Computed values

According to HSE06, PaTiI$_6$ (protactinium titanium iodide) (P-31m, No. 162) has a calculated band gap of 1.99 eV. According to r2SCAN, NaCd6F12 (R-3) has a real part of the dielectric function at 633 nm of 0.54 and an imaginary permittivity ε″ at 633 nm of 0.18. According to r2SCAN, Ni$_3$As (nickel arsenide) (Cmcm, No. 63) has a nickel 3d density of states at the Fermi energy per eV per nickel atom of 0.75, an arsenic 4s density of states at the Fermi energy per eV per arsenic atom of 0.054 and an arsenic 4p density of states at the Fermi energy per eV per arsenic atom of 0.33. According to r2SCAN, YPt$_2$Zn intermetallic (Pnma, No. 62) has a small-sphere absorption in water over the 400–700 nm range of 14 μm²/μm³ and a small-sphere absorption in water over the 700–1350 nm range of 6.5 μm²/μm³. At the r2SCAN level, Zr5Mo (P4/mmm) shows an unscreened intraband plasma energy of 4.92 eV, a smallest eigenvalue of the unscreened plasma frequency tensor of 3.44 eV, a lowest plasmon frequency of 16.33 eV, a negative of the ratio of the real to the imaginary part of the permittivity at 633 nm of 0.24, a solar-weighted absorptance of an optically thick sample of 36 % and a luminous transmittance T$_{lum}$ for a 10 nm thin film of 29 %. At the r2SCAN level, CuPt-ordered In$_{0.5}$Ga$_{0.5}$P (R3m, No. 160) shows an effective mass of holes in the a–b plane of 0.30 m₀ and a hole effective mass along the c axis of 1.2 m₀. At the r2SCAN level, RbCdAlF$_6$ (rubidium cadmium aluminum fluoride) (Imma, No. 74) shows a hole effective mass along b of 1.4 m₀. At the r2SCAN level, Li2MgHg3 (P4/mmm) shows a V/N of 18.8 Å³ per atom. According to r2SCAN, ordered Ta$_{0.5}$Nb$_{0.5}$Pd$_3$ (Pmm2, No. 25) has an average interband ε₂ between 800 and 2500 nm of 25. According to r2SCAN, Ba$_2$RhGa$_7$ intermetallic (P-4m2, No. 115) has a plasma energy ħω_p of 3.65 eV, a root-mean-square Fermi velocity of 5.97 ×10⁵ m/s, a ρ$_0$ × λ of 23.9 ×10⁻¹⁶ Ω m², a ħω_p,min of 2.68 eV, a max. plasma freq. of 4.05 eV and a product of bulk resistivity and mean free path (ρ$_{0λ}$) along the optimal axis of 20.0 ×10⁻¹⁶ Ω m². According to r2SCAN, Heusler YAu2In (Fm-3m) has a number of electrons in occupied 4d states per Y atom of 2.3, a centre of gravity of the occupied Y 4d states with respect to the Fermi energy of -2.95 eV, a number of electrons in occupied 5d states per Au atom of 9.6, a centre of gravity of the occupied Au 5d states with respect to the Fermi energy of -4.84 eV, a number of electrons in occupied 5s states per In atom of 1.3 and a centre of gravity of the occupied In 5s states with respect to the Fermi energy of -5.92 eV. According to r2SCAN, IrPd$_3$Ge$_2$ (iridium palladium germanide) (Ibam, No. 72) has an average atomic basin volume of iridium from Bader analysis of 17.1 Å^3, an average atomic basin volume of palladium from Bader analysis of 16.9 Å^3 and an average atomic basin volume of germanium from Bader analysis of 13.1 Å^3.